DFT results

gas-phase ion-pair formation e⁻ + GaMe2(OSiMe3) → GaMe(OSiMe3)⁺ + CH3⁻ + e⁻; ωB97M-V//ωB97X-D3(BJ) (remark: not checked against measurements); thermochemical threshold energy at 0 K: 9.42 eV
gas-phase dissociative ionization e⁻ + InH2Ph → InH2⁺ + Ph + 2 e⁻; B2GP-PLYP-D3(BJ)//ωB97X-D3(BJ) (remark: not checked against measurements); thermochemical threshold energy at 0 K: 9.93 eV
the gas-phase dissociative electron attachment e⁻ + BCl3(PH3) → BCl2(PH3)⁻ + Cl; B2GP-PLYP-D3(BJ)//ωB97X-D3(BJ) (remark: not checked against measurements); thermochemical threshold energy at 0 K: 3.57 eV
gas-phase dissociative electron attachment e⁻ + InCl2(StBu) → InCl(StBu)⁻ + Cl; r2SCAN-D4//ωB97X-D3(BJ) (remark: not checked against measurements); thermochemical threshold energy at 0 K: 1.03 eV
the gas-phase dissociative electron attachment e⁻ + TiCpH3 → TiCpH2 + H⁻; B2GP-PLYP-D3(BJ)//ωB97X-D3(BJ) (remark: not checked against measurements); thermochemical threshold energy at 0 K: 1.89 eV
the gas-phase dissociative electron attachment e⁻ + GeMe3(NH2) → GeMe2(NH2) + CH3⁻; r2SCAN-D4//ωB97X-D3(BJ) (remark: not checked against measurements); thermochemical threshold energy at 0 K: 3.15 eV
the gas-phase dissociative ionization e⁻ + BMe2(AsH3) → BMe(AsH3) + CH3⁺ + 2 e⁻; r2SCAN-D4//ωB97X-D3(BJ) (remark: not checked against measurements; a ground state's spin is unsure; the neutral has a lower form); thermochemical threshold energy at 0 K: 13.95 eV
gas-phase electron-impact dissociative ionization W(CO)(NO) + e⁻ → NO⁺ + W(CO) + 2e⁻; B2GP-PLYP-D3(BJ)//ωB97X-D3(BJ) (remark: not checked against measurements; spin-contaminated; a ground state's spin is unsure); thermochemical threshold energy at 0 K: 12.88 eV
gas-phase dissociative ionization e⁻ + GaH(NMe3) → GaH + NMe3⁺ + 2 e⁻; ωB97M-V//ωB97X-D3(BJ) (remark: not checked against measurements); thermochemical threshold energy at 0 K: 8.29 eV
gas-phase dissociative ionization e⁻ + WCl5(NCMe) → WCl4(NCMe)⁺ + Cl + 2 e⁻, NCMe: acetonitrile; B2GP-PLYP-D3(BJ)//ωB97X-D3(BJ) (remark: not checked against measurements); thermochemical threshold energy at 0 K: 9.93 eV
dissociative electron attachment to gas-phase InHBr yielding InBr⁻ + H; ωB97M-V//ωB97X-D3(BJ) (remark: not checked against measurements); thermochemical threshold energy at 0 K: 0.31 eV
the gas-phase dissociative electron attachment e⁻ + SiHFClBr → SiHClBr⁻ + F; B2GP-PLYP-D3(BJ)//ωB97X-D3(BJ) (remark: not checked against measurements); thermochemical threshold energy at 0 K: 4.14 eV